Simulation summary

* rhombohedral Co1 Li2 Mn3 O8 in R-3m: RPBE (remark: doubtful) density of states within about 0.4 eV of the Fermi energy 0.277 states/eV per atom, spin polarization ratio near the Fermi energy -86.36 %
* cubic Co1 S1 Sb1 in P213, uniaxially strained by -1% along [001]: GGA-PBE E_strained − E_unstrained 1.316 meV per atom, σ (uniaxial, tension positive) -2.438 GPa
* orthorhombic La2 O7 Ta1 Y1 in Cmmm: r²SCAN (remark: doubtful) conduction-band effective mass 0.96 mₑ
* rhombohedral Bi1 Na2 O12 Sb1 Sr6 in R-3: GGA-PBE lattice parameter along the a axis 9.973 Å, cell length c 11.81 Å, ρ 5.361 g/cm3, average nearest-neighbour interatomic distance 2.231 Å
* cubic Ag1 Al1 Cu1 Pt1 in F-43m, in the unit cell of NiAgCuAl: GGA-PBEsol average nearest-neighbour interatomic distance 2.571 Å, mean distance between the platinum site and the 8 closest atoms 2.571 Å
* cubic Te in Pm-3m: PBE+D3(BJ) density of states within about 0.4 eV of the Fermi energy 0.573 states/eV per atom, energy relative to the P3121 phase 21.52 meV per atom
* LuH2Cl in P6/mmm: PET-OMAD-S (machine-learned potential) (remark: without LO-TO splitting) top zone-centre optical mode 1317 cm^-1
* tetragonal N2 Se1 Th2 in I4/mmm: GGA-PBEsol (remark: doubtful) conduction-band effective mass 0.33 mₑ
* monoclinic ordered In0.75Ga0.25N in Pm: CHGNet 0.3.0 (machine-learned potential) lowest optical-branch frequency at the BZ center (negative for an imaginary mode) 71.91 cm^-1
* orthorhombic ordered Mg0.25Cd0.25Zn0.5O in Amm2: GGA-PBE theoretical E_gap 0.74 eV
* GeSi3O8 in Cmmm: GGA-PBEsol V/N 8.2 Å³ per atom
* NiTa2P3F3 in Cm: PBE+D3(BJ) theoretical E_gap 0.18 eV
* monoclinic Mo1 Nb1 Re2 in C2/m: r²SCAN ρ 14.88 g/cm3, average nearest-neighbour interatomic distance 2.725 Å, lattice parameter along the a axis 5.450 Å, lattice parameter b 8.920 Å, cell length c 2.735 Å, lattice parameter β (conventional cell) 109.5 °
* rhombohedral ordered InGa0.5Al0.5O3 in R3: MACE-MPA-0+D3(BJ) (machine-learned potential) (remark: without LO-TO splitting) top zone-centre optical mode 649 cm^-1
* rhombohedral Cd1 Pb1 Te2 in R-3m: GGA-PBE ρ 7.473 g/cm3, average nearest-neighbour interatomic distance 3.129 Å, lattice parameter along the a axis 4.492 Å, cell length c 21.93 Å, mean distance between the tellurium site and the 6 closest atoms 3.175 Å
* monoclinic C1 Hf2 N2 Ta1 in Pm: GGA-PBE density of states within about 0.4 eV of the Fermi energy 0.278 states/eV per atom